| Formula | Case | Theory | Remark | Result |
|---|---|---|---|---|
| reaction IrCp(CO)2* → IrCp(CO)* + CO* on Ir(211) precovered with 5.5 H per nm² | surface cell area 1.82 nm² | harmonic transition-state theory on RPBE//rev-vdW-DF2 | an adsorbate's ring lies on the surface, and has nearly left its metal; may be too fast, as any rise to the separated fragments isn't counted | log10 k_fwd (s⁻¹) at 200 °C 12.9; log10 k_fwd (s⁻¹) at 300 °C 13.0; log10 k_fwd (s⁻¹) at 400 °C 13.0 |
| dissociation step *MoO(C6H6) → *MoO + *C6H6 on the (321) facet of Mo | - | harmonic transition-state theory on r²SCAN+rVV10//rev-vdW-DF2 | the same calculation in rev-vdW-DF2 missed its lab check on barriers; an adsorbate's ring lies on the surface, and has nearly left its metal; no saddle was found on the path | log10 k_fwd (s⁻¹) at 200 °C 8.7; log10 k_fwd (s⁻¹) at 300 °C 9.7; log10 k_fwd (s⁻¹) at 400 °C 10.3 |
| CH3CH(CH3)OH* dissociation to CH3C(CH3)OH* + H* on CH3/Ru(0001) with 5.9 CH3 species/nm² | surface cell area 1.02 nm² | harmonic transition-state theory on optB88-vdW//rev-vdW-DF2 | the same calculation in rev-vdW-DF2 missed its lab check on clean surfaces' barriers; may be too fast, as any rise to the separated fragments isn't counted | log10 k_fwd (s⁻¹) at 200 °C -0.2; log10 k_fwd (s⁻¹) at 300 °C 1.9; log10 k_fwd (s⁻¹) at 400 °C 3.3; log10 of the reactive sticking probability at 300 °C, assuming no blocking by the layer -8.2 |
| the reaction SiHCl2* → SiCl2* + H* on Rh(100) | - | harmonic transition-state theory on r²SCAN+rVV10//rev-vdW-DF2 | the same calculation in rev-vdW-DF2 missed its lab check on barriers; the saddle is mainly another motion than the bond's breaking | log10 k_fwd (s⁻¹) at 200 °C 10.8; log10 k_fwd (s⁻¹) at 300 °C 11.1; log10 k_fwd (s⁻¹) at 400 °C 11.3; log10 of the backward rate constant in site⁻¹ s⁻¹ at 300 °C and unit coverages 3.5 |